Relaxed structures from a DFT study of H2 adsorbed on Si-terminated Mo3Si(110) precovered with 8.9 Cl per nm²

They can include metastable forms and reference structures, such as a clean host or a free molecule. Learned potentials proposed many of the starting structures, and made any amorphous part.

A slab (Cl12H2Mo48Si24), relaxed in rev-vdW-DF2 with the first 32 atoms held:
86
Lattice="11.9807 0 0 -3.9936 11.2955 0 0 0 25" pbc="T T F"
Si 5.99 0 6
Si 9.984 1.412 6
Si 1.997 2.824 6
Si 5.99 4.236 6
Si -1.997 5.648 6
Si 1.997 7.06 6
Si 5.99 8.472 6
Si -1.997 9.884 6
Mo 0.499 0.706 6.865
Mo 3.494 0.706 6.865
Mo -0.499 3.53 6.865
Mo 8.486 3.53 6.865
Mo 4.493 6.354 6.865
Mo 7.488 6.354 6.865
Mo 0.499 9.178 6.865
Mo 3.494 9.178 6.865
Mo 7.987 0.706 7.729
Mo 5.99 2.118 7.729
Mo 3.994 3.53 7.729
Mo 1.997 4.942 7.729
Mo 0 6.354 7.729
Mo -1.997 7.766 7.729
Mo 7.987 9.178 7.729
Mo 5.99 10.589 7.729
Mo 1.498 2.118 8.594
Mo 10.483 2.118 8.594
Mo 6.489 4.942 8.594
Mo 9.485 4.942 8.594
Mo 2.496 7.766 8.594
Mo 5.491 7.766 8.594
Mo -1.498 10.589 8.594
Mo 1.498 10.589 8.594
Si 3.974 1.43 9.448
Si 7.987 2.813 9.447
Si 0.028 4.222 9.405
Si 3.973 5.628 9.417
Si 7.968 7.078 9.448
Si 0 8.461 9.447
Si 4.022 9.87 9.405
Si 7.967 11.276 9.417
Mo 9.425 0.617 10.344
Mo 6.513 0.763 10.313
Mo 5.455 3.475 10.334
Mo 1.438 6.265 10.344
Mo -1.474 6.411 10.312
Mo -2.532 9.123 10.334
Mo 2.554 3.6 10.444
Mo 6.548 9.247 10.444
Mo 1.982 0.658 11.127
Mo -0.015 2.092 11.087
Mo 9.983 3.566 11.083
Mo 7.991 4.945 11.133
Mo 5.976 6.306 11.127
Mo 3.979 7.74 11.086
Mo 1.996 9.214 11.082
Mo 0.004 10.593 11.132
Mo 7.507 2.191 12.036
Mo 0.292 4.751 12.01
Mo -0.48 7.838 12.037
Mo 4.285 10.399 12.01
Mo 4.474 1.986 12.052
Mo 8.468 7.634 12.052
Mo 3.675 5.207 12.155
Mo 7.668 10.855 12.155
Si 9.984 1.492 12.636
Si 1.998 7.14 12.635
Si 1.935 2.724 12.753
Si 6.06 4.201 12.842
Si 5.929 8.371 12.753
Si -1.927 9.851 12.841
Si 5.987 0.02 12.859
Si -2 5.669 12.859
Cl 3.362 2.054 14.337
Cl 0.65 3.765 14.309
Cl 7.358 7.703 14.338
Cl 4.644 9.41 14.308
Cl 8.867 1.92 14.403
Cl 0.885 7.568 14.402
Cl 3.497 5.411 14.489
Cl 7.49 11.059 14.49
Cl 6.443 4.284 14.899
Cl 9.796 5.393 14.936
Cl -1.543 9.931 14.897
Cl 1.812 11.045 14.937
H -0.978 7.44 17.175
H -0.505 7.696 17.7

A slab (Cl12H2Mo48Si24), relaxed in rev-vdW-DF2 with the first 32 atoms held:
86
Lattice="11.9807 0 0 -3.9936 11.2955 0 0 0 25" pbc="T T F"
Si 5.99 0 6
Si 9.984 1.412 6
Si 1.997 2.824 6
Si 5.99 4.236 6
Si -1.997 5.648 6
Si 1.997 7.06 6
Si 5.99 8.472 6
Si -1.997 9.884 6
Mo 0.499 0.706 6.865
Mo 3.494 0.706 6.865
Mo -0.499 3.53 6.865
Mo 8.486 3.53 6.865
Mo 4.493 6.354 6.865
Mo 7.488 6.354 6.865
Mo 0.499 9.178 6.865
Mo 3.494 9.178 6.865
Mo 7.987 0.706 7.729
Mo 5.99 2.118 7.729
Mo 3.994 3.53 7.729
Mo 1.997 4.942 7.729
Mo 0 6.354 7.729
Mo -1.997 7.766 7.729
Mo 7.987 9.178 7.729
Mo 5.99 10.589 7.729
Mo 1.498 2.118 8.594
Mo 10.483 2.118 8.594
Mo 6.489 4.942 8.594
Mo 9.485 4.942 8.594
Mo 2.496 7.766 8.594
Mo 5.491 7.766 8.594
Mo -1.498 10.589 8.594
Mo 1.498 10.589 8.594
Si 11.953 0.014 9.405
Si 3.994 1.423 9.447
Si 8.006 2.806 9.449
Si 0.02 4.255 9.417
Si 3.966 5.662 9.405
Si 7.987 7.071 9.447
Si 0.019 8.454 9.448
Si 4.014 9.903 9.417
Mo 6.526 0.76 10.333
Mo 5.468 3.472 10.312
Mo 2.555 3.619 10.343
Mo -1.461 6.408 10.334
Mo -2.519 9.12 10.312
Mo 6.549 9.267 10.344
Mo 9.426 0.636 10.444
Mo 1.439 6.284 10.444
Mo 1.998 0.669 11.083
Mo 0.015 2.144 11.086
Mo 9.999 3.578 11.127
Mo 7.984 4.938 11.133
Mo 5.992 6.318 11.083
Mo 4.009 7.792 11.086
Mo 2.012 9.226 11.128
Mo -0.003 10.586 11.133
Mo 4.474 2.044 12.037
Mo 3.702 5.132 12.009
Mo 8.467 7.693 12.036
Mo 7.695 10.781 12.01
Mo 7.506 2.249 12.053
Mo -0.481 7.898 12.052
Mo 0.319 4.676 12.155
Mo 4.313 10.326 12.155
Si 1.997 2.744 12.636
Si 5.989 8.392 12.636
Si 5.922 0.034 12.843
Si 10.046 1.512 12.754
Si 9.914 5.682 12.842
Si 2.059 7.159 12.754
Si 5.993 4.215 12.86
Si -1.994 9.863 12.86
Cl 11.333 0.475 14.308
Cl 8.619 2.183 14.338
Cl 3.343 6.117 14.305
Cl 0.628 7.826 14.335
Cl 3.113 2.313 14.403
Cl 7.103 7.963 14.404
Cl 0.497 4.471 14.49
Cl 4.495 10.125 14.491
Cl 6.173 4.484 14.937
Cl 9.531 5.601 14.899
Cl -1.813 10.13 14.937
Cl 1.543 11.243 14.901
H 2.891 8.533 16.788
H 2.785 7.96 17.263

A slab (Cl12H2Mo48Si24), relaxed in rev-vdW-DF2 with the first 32 atoms held:
86
Lattice="11.9807 0 0 -3.9936 11.2955 0 0 0 25" pbc="T T F"
Si 5.99 0 6
Si 9.984 1.412 6
Si 1.997 2.824 6
Si 5.99 4.236 6
Si -1.997 5.648 6
Si 1.997 7.06 6
Si 5.99 8.472 6
Si -1.997 9.884 6
Mo 0.499 0.706 6.865
Mo 3.494 0.706 6.865
Mo -0.499 3.53 6.865
Mo 8.486 3.53 6.865
Mo 4.493 6.354 6.865
Mo 7.488 6.354 6.865
Mo 0.499 9.178 6.865
Mo 3.494 9.178 6.865
Mo 7.987 0.706 7.729
Mo 5.99 2.118 7.729
Mo 3.994 3.53 7.729
Mo 1.997 4.942 7.729
Mo 0 6.354 7.729
Mo -1.997 7.766 7.729
Mo 7.987 9.178 7.729
Mo 5.99 10.589 7.729
Mo 1.498 2.118 8.594
Mo 10.483 2.118 8.594
Mo 6.489 4.942 8.594
Mo 9.485 4.942 8.594
Mo 2.496 7.766 8.594
Mo 5.491 7.766 8.594
Mo -1.498 10.589 8.594
Mo 1.498 10.589 8.594
Si 11.96 0.005 9.387
Si 4 1.404 9.415
Si 7.984 2.797 9.433
Si 0.005 4.265 9.429
Si 3.975 5.646 9.401
Si 8.011 7.068 9.418
Si 0 8.444 9.433
Si 3.996 9.909 9.426
Mo 5.462 3.423 10.313
Mo 2.534 3.627 10.324
Mo -2.523 9.098 10.328
Mo 6.529 9.279 10.307
Mo 9.407 0.65 10.399
Mo 6.548 0.767 10.413
Mo 1.446 6.287 10.428
Mo -1.442 6.422 10.412
Mo 5.998 6.351 11.015
Mo 1.98 0.68 11.056
Mo 0.005 2.122 11.097
Mo 9.988 3.536 11.132
Mo 7.982 4.93 11.105
Mo 4.006 7.784 11.092
Mo 1.997 9.186 11.131
Mo -0.027 10.567 11.114
Mo 4.382 1.944 11.994
Mo 3.631 5.133 11.987
Mo 8.404 7.639 12.008
Mo 7.593 10.756 12.04
Mo 7.607 2.341 12.204
Mo 0.379 4.694 12.181
Mo -0.37 7.98 12.177
Mo 4.378 10.371 12.178
Si 1.989 2.757 12.636
Si 6.007 4.283 12.638
Si 5.98 8.391 12.624
Si 10.089 1.517 12.801
Si 9.866 5.576 12.811
Si 2.146 7.166 12.809
Si -2.019 9.951 12.805
Si 1.875 11.212 12.818
H 7.04 10.784 13.835
H 7.74 10.323 13.859
Cl 3.178 2.23 14.346
Cl 4.914 4.956 14.359
Cl 7.081 7.81 14.391
Cl 7.424 2.361 14.537
Cl 0.619 4.68 14.51
Cl -0.413 7.816 14.479
Cl 4.574 10.365 14.519
Cl 10.62 1.798 14.807
Cl 9.39 5.324 14.821
Cl 2.688 7.387 14.808
Cl 1.43 10.969 14.831
Cl -2.054 10.456 14.859

A slab (Cl12H2Mo48Si24), relaxed in rev-vdW-DF2 with the first 32 atoms held:
86
Lattice="11.9807 0 0 -3.9936 11.2955 0 0 0 25" pbc="T T F"
Si 5.99 0 6
Si 9.984 1.412 6
Si 1.997 2.824 6
Si 5.99 4.236 6
Si -1.997 5.648 6
Si 1.997 7.06 6
Si 5.99 8.472 6
Si -1.997 9.884 6
Mo 0.499 0.706 6.865
Mo 3.494 0.706 6.865
Mo -0.499 3.53 6.865
Mo 8.486 3.53 6.865
Mo 4.493 6.354 6.865
Mo 7.488 6.354 6.865
Mo 0.499 9.178 6.865
Mo 3.494 9.178 6.865
Mo 7.987 0.706 7.729
Mo 5.99 2.118 7.729
Mo 3.994 3.53 7.729
Mo 1.997 4.942 7.729
Mo 0 6.354 7.729
Mo -1.997 7.766 7.729
Mo 7.987 9.178 7.729
Mo 5.99 10.589 7.729
Mo 1.498 2.118 8.594
Mo 10.483 2.118 8.594
Mo 6.489 4.942 8.594
Mo 9.485 4.942 8.594
Mo 2.496 7.766 8.594
Mo 5.491 7.766 8.594
Mo -1.498 10.589 8.594
Mo 1.498 10.589 8.594
Si 11.965 0.002 9.403
Si 4.009 1.41 9.402
Si 7.985 2.796 9.436
Si 0.002 4.263 9.436
Si 3.978 5.65 9.403
Si 8.003 7.058 9.403
Si -0.002 8.444 9.436
Si 3.996 9.911 9.436
Mo 5.458 3.423 10.313
Mo 2.529 3.637 10.313
Mo -2.529 9.07 10.313
Mo 6.523 9.285 10.313
Mo 9.425 0.644 10.414
Mo 6.548 0.768 10.414
Mo 1.439 6.292 10.415
Mo -1.438 6.416 10.414
Mo 1.997 0.706 11.022
Mo 5.991 6.354 11.022
Mo 0.006 2.13 11.107
Mo 9.984 3.53 11.14
Mo 7.981 4.93 11.107
Mo 4 7.778 11.107
Mo 1.997 9.177 11.14
Mo -0.006 10.577 11.107
Mo 4.373 1.933 11.99
Mo 3.614 5.125 11.991
Mo 8.367 7.583 11.991
Mo 7.608 10.773 11.991
Mo 7.605 2.341 12.202
Mo 0.381 4.719 12.204
Mo -0.381 7.988 12.203
Mo 4.374 10.367 12.203
Si 1.991 2.778 12.633
Si 5.997 4.282 12.633
Si 5.985 8.426 12.633
Si -1.991 9.929 12.634
Si 10.094 1.492 12.819
Si 9.873 5.568 12.821
Si 2.108 7.139 12.821
Si 1.885 11.215 12.821
Cl 3.125 2.138 14.351
Cl 4.874 4.923 14.357
Cl 7.109 7.789 14.357
Cl -3.111 10.573 14.358
Cl 7.406 2.355 14.535
Cl 0.58 4.704 14.538
Cl -0.58 8.003 14.536
Cl 4.572 10.351 14.535
Cl 10.584 1.739 14.828
Cl 9.379 5.316 14.829
Cl 2.601 7.39 14.829
Cl 1.392 10.963 14.829
H 0.991 2.421 16.932
H 1.263 1.889 17.388

A slab (Cl12H2Mo48Si24), relaxed in rev-vdW-DF2 with the first 32 atoms held:
86
Lattice="11.9807 0 0 -3.9936 11.2955 0 0 0 25" pbc="T T F"
Si 5.99 0 6
Si 9.984 1.412 6
Si 1.997 2.824 6
Si 5.99 4.236 6
Si -1.997 5.648 6
Si 1.997 7.06 6
Si 5.99 8.472 6
Si -1.997 9.884 6
Mo 0.499 0.706 6.865
Mo 3.494 0.706 6.865
Mo -0.499 3.53 6.865
Mo 8.486 3.53 6.865
Mo 4.493 6.354 6.865
Mo 7.488 6.354 6.865
Mo 0.499 9.178 6.865
Mo 3.494 9.178 6.865
Mo 7.987 0.706 7.729
Mo 5.99 2.118 7.729
Mo 3.994 3.53 7.729
Mo 1.997 4.942 7.729
Mo 0 6.354 7.729
Mo -1.997 7.766 7.729
Mo 7.987 9.178 7.729
Mo 5.99 10.589 7.729
Mo 1.498 2.118 8.594
Mo 10.483 2.118 8.594
Mo 6.489 4.942 8.594
Mo 9.485 4.942 8.594
Mo 2.496 7.766 8.594
Mo 5.491 7.766 8.594
Mo -1.498 10.589 8.594
Mo 1.498 10.589 8.594
Si 3.983 1.434 9.391
Si 7.959 2.806 9.425
Si 0.012 4.232 9.444
Si 3.983 5.631 9.419
Si 7.999 7.072 9.444
Si -0.017 8.462 9.416
Si 4.017 9.865 9.44
Si 7.975 11.265 9.399
Mo 9.424 0.631 10.311
Mo 6.523 0.743 10.318
Mo 5.428 3.454 10.343
Mo 1.445 6.307 10.336
Mo 2.549 3.631 10.419
Mo -1.458 6.403 10.408
Mo -2.54 9.1 10.373
Mo 6.563 9.199 10.428
Mo 1.99 0.732 11.069
Mo -0.034 2.077 11.107
Mo 9.966 3.453 11.092
Mo 8.004 4.931 11.078
Mo 6.007 6.344 11.096
Mo 3.958 7.735 11.115
Mo 1.984 9.18 11.115
Mo 0.006 10.597 11.102
Mo 4.369 1.886 12.005
Mo 7.552 2.158 12.047
Mo 0.376 4.846 12.032
Mo 4.338 10.505 12.039
Mo -0.435 7.972 12.053
Mo 7.609 10.765 12.096
Mo 3.697 5.227 12.163
Mo 8.572 7.585 12.181
Si 6.065 4.258 12.641
Si 1.956 2.769 12.735
Si 9.918 1.389 12.824
Si 9.895 5.296 12.829
Si 1.945 7.118 12.801
Si 5.815 8.436 12.754
Si -1.952 10.145 12.785
Si 5.994 0.003 12.854
H 7.798 10.274 13.892
H 7.107 10.765 13.901
Cl -1.715 7.661 14.091
Cl 3.544 2.139 14.309
Cl 0.83 3.83 14.339
Cl 7.057 7.475 14.307
Cl 6.784 3.269 14.405
Cl 4.701 9.559 14.38
Cl 3.95 5.306 14.506
Cl 1.695 7.548 14.841
Cl -1.823 10.606 14.846
Cl 10.124 1.548 14.928
Cl 9.632 4.825 14.857
Cl 1.767 11.04 14.924
